First-principles data

Crystal  Space group  Case  Functional  Result
FeCo5Al4  P4/mmm, no. 123  -  r²SCAN  largest atomic moment 3.04 μB; magnetisation 0.57 T; size of the spin polarisation at Fermi level 50 %; lead of parallel spins over the best other order 8 meV per magnetic atom
LiTa3O8  P21/c  temperature: 300, mass of: Li, mass: 23.0  Boltzmann equation in r2SCAN, with Li's mass set to 23  share of the lattice thermal conductivity that is tunnelling between modes at 300 K by the Boltzmann equation in r2SCAN, with one element's mass changed 20.70 %; share of the heat-carrying phonons' scattering that is by four-phonon collisions at 300 K by the Boltzmann equation in r2SCAN, with one element's mass changed 7.6 %; free path beyond which half of the heat is carried at 300 K by the Boltzmann equation in r2SCAN, with one element's mass changed 27.2 nm; lattice thermal conductivity along a at 300 K by the Boltzmann equation in r2SCAN, with one element's mass changed 2.57 W/(m K); lattice thermal conductivity along b at 300 K by the Boltzmann equation in r2SCAN, with one element's mass changed 3.39 W/(m K); lattice thermal conductivity along c at 300 K by the Boltzmann equation in r2SCAN, with one element's mass changed 2.63 W/(m K)
LiHgBr3  Pnma, no. 62  -  r2SCAN+rVV10  density 5.37 g/cm³; energy above competing phases 62 meV/atom; cohesive energy 2.32 eV/atom
Cd2ZnTe2Se  Cm  -  r²SCAN  density 5.64 g/cm³; energy above competing phases 31 meV/atom; cohesive energy 2.41 eV/atom
TiNi3Al2  P-3m1, no. 164  -  r²SCAN  volume 12 Å³ per atom
ZnBeTe2  P-4m2  -  a thermal average over PBEsol's bands (fitted to HSE06's, with spin-orbit coupling)  electrons' conductivity mass 0.34 mₑ
double perovskite Ca2AlNbO6  -  -  r²SCAN  calculated Kane energy of the transition across the least direct gap 0.00 eV
Ti3SnN2  P63/mmc  (0001) surface  r²SCAN  surface energy 1.5 J/m²